* monoclinic HfO2 in P21/c, B interstitial, in the lowest form on its migration path: HSE06 (remark: a rival form or path lies close; not checked against measurements) algebraically smallest eigenvalue of P_ij, the elastic dipole tensor, in the +3 charge state with E_F at the valence-band edge (positive if the crystal expands) -2.5 eV, intermediate principal value of the elastic dipole tensor (positive = expansive) for charge state +3, Fermi level at the VBM 15.6 eV, maximum principal elastic dipole, charge +3, E_F − E_VBM = 0 (positive for expansion) 18.8 eV
* 4H-SiC, N–vacancy complex (N(C)–V(C)), in the lowest form on its migration path: HSE06 (remark: a rival form or path lies close; not checked against measurements) algebraically smallest eigenvalue of P_ij, the elastic dipole tensor, in the -1 charge state with E_F at the valence-band edge (positive if the crystal expands) -26.5 eV, intermediate principal value of the elastic dipole tensor (positive = expansive) for charge state -1, Fermi level at the VBM 1.6 eV, maximum principal elastic dipole, charge -1, E_F − E_VBM = 0 (positive for expansion) 16.4 eV